DFT results

Calculations on an N vacancy near the interface of Si3N4 on the polar faces of Al0.25Ga0.75N (5.8 Å into the Al0.25Ga0.75N from interface 2, the N face, (000-1), of Al0.25Ga0.75N against Si3N4, at a site bonded to 2 Al + 2 Ga) with DFT-HSE06 (remark: one site in one model; this method missed its lab check) yield a defect transition level above the valence band of Al0.25Ga0.75N for charge +1 → 0, without lattice relaxation after the transition of 4.21 eV, a Franck-Condon relaxation energy in charge state 0 after the vertical transition from +1 of 0.53 eV, a defect transition level above the valence band of Al0.25Ga0.75N for charge 0 → +1, without lattice relaxation after the transition of 2.96 eV, a Franck-Condon relaxation energy in charge state +1 after the vertical transition from 0 of 0.72 eV and an offset ΔQ of the potential energy minima in the configuration coordinate diagram, +1/0 of 2.4 amu^½ Å.

Calculations on vacant O site near the boundary between Al2O3 and Al0.25Ga0.75N(0001) (4.7 Å from the N-face Al0.25Ga0.75N (000-1) interface (interface 2) into the amorphous Al2O3, bonded to 3 Al) with DFT-HSE06 (remark: one site in one model; this method missed its lab check; includes rebonding) yield a defect transition level above the valence band of Al0.25Ga0.75N for charge +1 → 0, without lattice relaxation after the transition of 4.22 eV, a Franck-Condon relaxation energy in charge state 0 after the vertical transition from +1 of 1.18 eV, a defect transition level above the valence band of Al0.25Ga0.75N for charge 0 → +1, without lattice relaxation after the transition of 0.73 eV, a Franck-Condon relaxation energy in charge state +1 after the vertical transition from 0 of 2.32 eV and an offset ΔQ of the potential energy minima in the configuration coordinate diagram, +1/0 of 5.6 amu^½ Å.